bare Ru(0001) surface, bis(ethylcyclopentadienyl)ruthenium adsorbed on a full inhibitor layer of bis(dimethylamino)dimethylsilane (bound by SiMe2(NMe2)2 → SiC6H17N2* + ½ H2; 1.9 per nm²), less one molecule per cell,, cell footprint 1.57 nm², gas pressure set to 10 Pa
functional: transition-state theory on optB88-vdW//r²SCAN+rVV10
remark: not checked against measurements; with estimated vibrations
log10 θ_mol,eq (fractional, non-reactive) at 250 °C: -2.5

bare Cu(111) surface, reaction [C6H6N]* + HfCpCl3 → Cl* + [C6H6N]Hf(C5H5)Cl2 (HfCpCl3 = trichloro(cyclopentadienyl)hafnium) at a full inhibitor layer of aniline (bound by aniline → C6H6N* + ½ H2; 5.4 per nm²), less one molecule per cell,, cell footprint 1.48 nm², gas pressure set to 10 Pa
functional: transition-state theory on optB88-vdW//r²SCAN+rVV10
remark: not checked against measurements; a lower path may exist; with estimated vibrations
common logarithm of the forward reaction rate coefficient (per second, from the adsorbed state) at 250 °C: -13.7

N-substituted SrHfO3 perovskite (2 N replacing O, 1 O vacancy, 8-f.u. cell), lowest-energy configuration found, zero stress, space group P1, pseudocubic axes with a ≤ b ≤ c
functional: r²SCAN+rVV10
remark: not checked against measurements; includes local shifts around the defects
mean polar displacement Δ_Hf along a: 0.008 Å
mean polar displacement Δ_Hf along b: 0.003 Å
mean polar off-centring of hafnium along the c axis: 0.013 Å
ionic contribution to the polarization based on formal charges: 3.5 μC/cm²

monoclinic Ga2O3, pair made of oxygen-site nitrogen and oxygen-site nitrogen, charge +1, spin 1/2, on the O site with 3 Ga at a mean 1.87 Å and the O site with 3 Ga at a mean 1.87 Å, about C2h symmetry, nucleus: Ga with 4 O at 1.83 to 1.86 Å, 4.16 Å from the atom with the most spin, mean of 4 alike
functional: HSE
remark: this charge is never the stable one; the isotropic part lacks core polarization
principal value of A(⁶⁹Ga) closest to zero: -2.24 MHz
middle principal value of A(⁶⁹Ga) by magnitude: -2.75 MHz
⁶⁹Ga principal hyperfine coupling constant (largest in magnitude): -2.86 MHz

alpha-GeTe, germanium-site erbium, Δμi = 0 for all elements, relative to the elemental phases
functional: rev-vdW-DF2 with HSE06 band edges
remark: the guest's 4f shell is frozen; not checked against measurements
formation energy (EF = Eg/2): -2.27 eV
q minimizing the formation energy E_f(q) at EF = Eg/2 above the VBM: 1 e

gaseous MnCl(CO), name: carbonylchloromanganese
functional: B2GP-PLYP-D3(BJ)//ωB97X-D3(BJ)
remark: not checked against measurements; spin-contaminated; the ion may have a lower form
EA_ad: 1.05 eV
negative-ion vertical detachment energy: 1.34 eV

gaseous SnMe(OH)⁺, doublet, cation of: hydroxo(methyl)tin
functional: ωB97X-D3(BJ)
zero-point vibrational energy: 1.307 eV
lowest harmonic vibrational frequency: 21 1/cm
ω_max (harmonic): 3862 1/cm

α-cristobalite SiO2(101) with 4.9 single silanols per nm², recoil ejection of OH from the surface, kick along the outward normal to the group OH as a whole, which has 1 O-Si bond to the surface and whose O lies 0.18 Å below the highest atom, 1.63 nm² cell at 0 K
functional: r²SCAN
remark: not checked against measurements
energy cost of removing a neutral OH group with both fragment and surface held rigid: 6.15 eV

amorphous Ta2O5 with 4.7 OH/nm², reaction O-H* + Hf(NMe2)4 → O-Hf(NMe2)3* + HNMe2 (Hf(NMe2)4 = tetrakis(dimethylamido)hafnium) at a full inhibitor layer of (dimethylamino)trimethylsilane (bound by SiMe3(NMe2) + H* → SiC3H9* + C2H7N; 3.9 per nm²), less one molecule per cell,, cell footprint 1.27 nm², gas pressure set to 10 Pa
functional: transition-state theory on r²SCAN+rVV10
remark: not checked against measurements; an unconfirmed saddle; one patch of a glass that a learned potential made; the slab has a lower form; with estimated vibrations
Ea(from adsorbed state, 250 °C) in the Arrhenius rate law: 0.26 eV
lg(A/s⁻¹) for the forward reaction of the adsorbed reactant, T = 250 °C: 9.7
common logarithm of the forward reaction rate coefficient (per second, from the adsorbed state) at 250 °C: 7.2
common logarithm of the rate coefficient for the reverse process (per second) at 250 °C: 10.2
log10 γ (γ = reaction probability per collision) at 250 °C: -7.2

Pt substituting for one Ta atom at a depth of 4.0 Å in Al-terminated Al3Ta(110)
functional: RPBE on rescaled rev-vdW-DF2 geometries
remark: the same calculation in rev-vdW-DF2 missed its lab check on pure metals
formation energy of substitutional Pt on the Ta site (referenced to the elemental solids): -0.32 eV

polar orthorhombic Hf0.5Zr0.5O2 (space group Pca2_1) with 12.5% of the cations replaced by La and 6.25% of the anions replaced by F, fully relaxed, one Hf14Zr14La4O60F4 SQS, uniform shift-across (SA) switching path through Pbcm, O passing through the cation planes
functional: r²SCAN+rVV10
remark: this method missed its lab check; real films switch at far lower fields
forward-switching intrinsic Ec, from the steepest gradient of the energy–polarization path: 15.5 MV/cm
theoretical intrinsic coercivity from the steepest slope of the polarization-reversal path, backward: 14.2 MV/cm

clean amorphous InGaZnO4 surface, etch step *ZnF + HF(g) → *ZnF-F + H (on 1 O) (HF splitting its H-F bond; once the site has reacted with 1 HF), at a site with one Zn that starts bonded to F at 1.96, O at 1.96, O at 1.98 and O at 2.04 Å, 1.16 nm² cell
functional: HSE06-D3(BJ)//r²SCAN+rVV10
remark: not checked against measurements; an adsorbed atom ends beneath the surface; one patch of a glass that a learned potential made; other bonds change too; the reference surface relaxed to a lower form
energy of the same dissociation (from the separated reactants to its lowest product found, which may be bonded otherwise than in the equation): -1.24 eV

2H-WSe2, tungsten-site titanium
functional: G₀W₀@r²SCAN + r²SCAN+rVV10 relaxation energies
remark: less sure for a partly filled d or f shell; a lower state may be missing; not converged with the cell's size; not checked against measurements
acceptor ionization energy (-1/0): 0.34 eV

gas-phase reaction [CuMe]2 → 2 CuMe
functional: a collision-limit estimate on ωB97M(2)//PBE0-D3(BJ)
remark: not checked against measurements
log10 of an upper bound on the high-pressure rate constant in s⁻¹ at 200 °C: 1.7
log10 of an upper bound on the high-pressure rate constant in s⁻¹ at 300 °C: 4.2
log10 of an upper bound on the high-pressure rate constant in s⁻¹ at 400 °C: 5.9

Ni2LaGe2 in No. 139, r2SCAN-relaxed structure
functional: r²SCAN with spin–orbit coupling
vF (Fermi-surface average): 4.84 ×10⁵ m/s

the gas-phase dissociation GeMe2F → GeMe2 + F
functional: ωB97M-V//ωB97X-D3(BJ)
remark: not checked against measurements; a structure keeps a stray imaginary mode
bond dissociation energy D_0: 4.30 eV

zinc-blende AlP in No. 216, aluminum-site zirconium, q = +1, defect density 1×10²⁰ cm⁻³, without phonon-carrier scattering
functional: r²SCAN + T-matrix and Boltzmann transport
remark: this method missed its lab check on dopants that give free carriers; the defect's scattering is probably a little low
⟨τph-def⁻¹⟩ at 1 THz (IFC perturbation only): 0.23 ns⁻¹
⟨τph-def⁻¹⟩ at 1.5 THz (IFC perturbation only): 1.3 ns⁻¹
⟨τph-def⁻¹⟩ at 2 THz (IFC perturbation only): 5.2 ns⁻¹
⟨τph-def⁻¹⟩ at 3 THz (IFC perturbation only): 64 ns⁻¹
⟨τph-def⁻¹⟩ at 4 THz (IFC perturbation only): 100 ns⁻¹
⟨τph-def⁻¹⟩ at 6 THz (IFC perturbation only): 49 ns⁻¹

nickel substituted for copper at the (101)[010] symmetrical tilt grain boundary in theta-CuAl2, ground-state solute position, one solute per 0.92 nm² of boundary
functional: r²SCAN
remark: a lower structure of the clean boundary exists
smallest Ni-Al spacing around the Ni solute: 2.34 Å
smallest Ni-Cu spacing around the Ni solute: 2.42 Å
Q_Bader(Ni solute): -3.10 e
atomic volume of the Ni solute (Voronoi): 11.6 Å³

adsorbed SiH2OC(CF3)(CHC(CF3)(O)) on Rh(211)
functional: RPBE//rev-vdW-DF2
remark: the same calculation in rev-vdW-DF2 missed its lab check; some starts fell apart, so it may be short-lived
E_f vs. H2O(g), CH4(g), SiH4(g), HF(g) and H2(g): 10.57 eV

tetragonal ZrO2, zirconium-site nickel
functional: DD-RSH-CAM
remark: a further charge may be stable; this method missed its lab check
highest stable charge state: 6 e
q_min (lowest stable charge state): -4 e

V_O+NH near the interface of amorphous Al2O3 on amorphous InGaZnO4, 0.2 Å from interface 1 on the amorphous InGaZnO4 side
functional: HISS
remark: one site in one model; a lower structure may be missing; the passivant doesn't stay bonded at the defect; includes a wider rearrangement of the stack; not checked against measurements
reaction energy of passivation referenced to N2 and H2 molecules (exothermic < 0), Fermi level at amorphous InGaZnO4 mid-gap: 0.07 eV
passivation reaction energy using NH3 as the source and giving off H2 (negative for exothermic), with EF at mid-gap of amorphous InGaZnO4: 1.30 eV

wurtzite GaN containing 16.7 at.% antimony relative to total cations, fully relaxed, single Ga40Sb8N48 SQS, single domain
functional: HSE
remark: not checked against measurements
stiffness coefficient C11: 292 GPa
stiffness coefficient C12: 105 GPa
stiffness coefficient C13: 92 GPa
stiffness coefficient C33: 313 GPa
stiffness coefficient C44: 81 GPa

the reaction ScBr2* → ScBr* + Br* on Al/Sc-terminated Al3Sc(111)
functional: rev-vdW-DF2
length of the breaking Sc-Br bond in the transition state: 4.42 Å
absolute value of the transition-state imaginary frequency, frozen slab: 38 1/cm
net Bader charge of the adsorbate at the transition state: -0.12 e
ΔZPE‡ (forward): -0.01 eV

rhombohedral YOF in No. 166, carbon in an interstitial position
functional: HSE
remark: a lower state may be missing; this method missed its lab check on levels
FWHM at room temperature of the luminescence from hole capture by a centre of charge +1: 0.90 eV